Simulation summary

## ScAl5N6 [P31m, No. 157]
r2SCAN results
remark: without LO-TO splitting
highest phonon wavenumber at q = 0 (without LO–TO splitting): 772 cm^-1

## Mg2HgS3 [Cc, No. 9]
PET-OMAD-S (machine-learned potential) results
arithmetic mean of the Voigt and Reuss shear moduli: 16.70 GPa
Young's modulus (Voigt–Reuss–Hill average): 45.62 GPa
highest Γ-point phonon frequency of the simulation cell: 348.5 cm^-1
Poisson's ratio (Voigt–Reuss–Hill average): 0.366
longitudinal acoustic velocity (polycrystalline average): 4.393 km s⁻¹
S-wave velocity of the polycrystalline material: 2.019 km s⁻¹